dried amorphous SiO₂ substrate with exposed, strained silicon sites and 1.4 × 10¹⁴ free OH groups per cm², C atom (bonded to 3 H and N; one of 2 alike) of intact adsorbed 1,3-dimethylimidazol-2-ylidene, areal coverage of 0.69 per square nanometer | HSE06 ΔSCF on r2SCAN+rVV10 geometries (remark: its lab check passed, but had no case like this; one small patch, and a learned potential made the glass; the surface is metastable, as it has a lower form) | core-level C 1s binding energy (from the vacuum level of the adsorbate-free surface, calibrated to one measured line) 292.36 eV